formula & system & theory & average La–O(ligand) bond length [angstrom] & mean bond length from La to the ligand's OH [Å] & average La–O distance to the coordinated water molecules [angstrom] & no. of H-bonds donated to outer H₂O & count of accepted hydrogen bonds from outer-sphere water \\
\hline
[La(HO₂)₂(H₂O)₅]⁺(aq) & tricapped trigonal prismatic, singlet, ligand bound by 2 O and 2 OH, protonated at coordinated O ×2; ligand, in any protonation state: peroxide & B3LYP-D4/C-PCM with 12 explicit outer waters & 2.480 & 2.640 & 2.689 & 11 & 6 \\